Compound  Symmetry  Theory  Result
Co1 Cu2 Pt9  P4/mmm, #123  r²SCAN with spin–orbit coupling  cobalt orbital moment m_orb for S ∥ c 0.039 μ_B; orbital magnetic moment of cobalt with spins along the a axis 0.045 μ_B
Cu1 Ni1 Pd1 Pt1  P4mm, #99  r²SCAN with spin–orbit coupling  orbital magnetic moment of platinum with spins along the a axis 0.099 μ_B; orbital magnetic moment of copper with spins along the a axis -0.005 μ_B
CaFeIrSi2  I-4m2  r²SCAN with spin–orbit coupling  m_orb(Fe) for M ∥ [1 0 −0.06] 0.086 μ_B
C₁₂H₁₂GdNaO₁₂  C222₁, #20  r²SCAN with spin–orbit coupling  Gd orbital moment for magnetization along the b axis 0.015 μ_B; gadolinium orbital moment m_orb for S ∥ c 0.014 μ_B
Ti2V2Ga  C2/m  r²SCAN with spin–orbit coupling  m_orb(Ti) for M ∥ [1 0 −0.08] -0.009 μ_B; m_orb(V) for M ∥ [1 0 −0.08] -0.014 μ_B
Mn2 N1 Zn1  C2/m, #12  r²SCAN with spin–orbit coupling  Mn orbital magnetic moment (spin quantization axis along [103]) 0.002 μ_B; Mn orbital moment for magnetization along the b axis 0.002 μ_B
Al3 Cu2 Fe1  P4/mmm, #123  r²SCAN with spin–orbit coupling  iron orbital moment m_orb for S ∥ c 0.024 μ_B; orbital magnetic moment of iron with spins along the a axis 0.024 μ_B
C1 F1 K1 Mn1 O3  P-6c2, #188  r²SCAN with spin–orbit coupling  manganese orbital moment m_orb for S ∥ c 0.001 μ_B; orbital magnetic moment of manganese with spins along the a axis 0.002 μ_B
B2 Mn5 Sc2 Ta1  P4/mbm, #127  r²SCAN with spin–orbit coupling  scandium orbital moment m_orb for S ∥ c 0.001 μ_B; orbital magnetic moment of scandium with spins along the a axis 0.002 μ_B
Y2MnAlC  P4/mmm  r²SCAN with spin–orbit coupling  manganese orbital moment m_orb for S ∥ c 0.006 μ_B; orbital magnetic moment of manganese with spins along the a axis 0.002 μ_B
Au1 Fe1 Zn1  P4/nmm, #129  r²SCAN with spin–orbit coupling  iron orbital moment m_orb for S ∥ c 0.062 μ_B; orbital magnetic moment of iron with spins along the a axis 0.040 μ_B
F3 Li2 Mn1 O1  P4₁, #76  r²SCAN with spin–orbit coupling  manganese orbital moment m_orb for S ∥ c -0.004 μ_B
double perovskite Sr₂LuRuO₆  -  r²SCAN with spin–orbit coupling  m_orb(Ru) for M ∥ [1 0 0.72] -0.022 μ_B; Ru orbital moment for magnetization along the b axis -0.022 μ_B
Cu6 Ni2 Pd1  P-6m2, #187  r²SCAN with spin–orbit coupling  nickel orbital moment m_orb for S ∥ c 0.047 μ_B
Fe1 Pd1 Pt1 Rh1  I-4m2, #119  r²SCAN with spin–orbit coupling  iron orbital moment m_orb for S ∥ c 0.067 μ_B; rhodium orbital moment m_orb for S ∥ c 0.076 μ_B; palladium orbital moment m_orb for S ∥ c 0.004 μ_B; platinum orbital moment m_orb for S ∥ c 0.135 μ_B; orbital magnetic moment of iron with spins along the a axis 0.081 μ_B; orbital magnetic moment of rhodium with spins along the a axis 0.066 μ_B
Cr2 K2 Mn1 Se6  C2/m, #12  r²SCAN with spin–orbit coupling  m_orb(Mn) for M ∥ [0.36 0 1] 0.029 μ_B; m_orb(Cr) for M ∥ [0.36 0 1] 0.003 μ_B; Mn orbital moment for magnetization along the b axis 0.026 μ_B; Cr orbital moment for magnetization along the b axis -0.002 μ_B
F6 Mn2 Zn1  Pnnm, #58  r²SCAN with spin–orbit coupling  orbital magnetic moment of manganese with spins along the a axis 0.002 μ_B; Mn orbital moment for magnetization along the b axis 0.002 μ_B
Cr1 K3 O8 P2  C2/m, #12  r²SCAN with spin–orbit coupling  m_orb(Cr) for M ∥ [0.06 −0.02 1] -0.028 μ_B; m_orb(Cr) for M ∥ [−1 1 0.08] -0.026 μ_B
B6 Fe3 Y2  Cmmm, #65  r²SCAN with spin–orbit coupling  m_orb(Y) for M ∥ [1 −0.12 0] -0.004 μ_B
Mn1 Pd6 V1  P4/mmm, #123  r²SCAN with spin–orbit coupling  vanadium orbital moment m_orb for S ∥ c 0.021 μ_B; manganese orbital moment m_orb for S ∥ c 0.015 μ_B; orbital magnetic moment of vanadium with spins along the a axis 0.020 μ_B; orbital magnetic moment of manganese with spins along the a axis 0.015 μ_B
Al5 Mn2 Nb1  I4/mmm, #139  r²SCAN with spin–orbit coupling  manganese orbital moment m_orb for S ∥ c 0.022 μ_B; orbital magnetic moment of manganese with spins along the a axis 0.021 μ_B
KBeCrS3  Cmcm  r²SCAN with spin–orbit coupling  orbital magnetic moment of chromium with spins along the a axis -0.018 μ_B; Cr orbital moment for magnetization along the b axis -0.016 μ_B
D019 Co3Pt  P63/mmc  r²SCAN with spin–orbit coupling  cobalt orbital moment m_orb for S ∥ c 0.076 μ_B; platinum orbital moment m_orb for S ∥ c 0.085 μ_B; orbital magnetic moment of cobalt with spins along the a axis 0.077 μ_B; orbital magnetic moment of platinum with spins along the a axis 0.087 μ_B
Mn(OH)Br  C2/m  r²SCAN with spin–orbit coupling  m_orb(Mn) for M ∥ [−0.79 1 0.37] 0.006 μ_B; m_orb(Mn) for M ∥ [0.34 1 0.85] 0.005 μ_B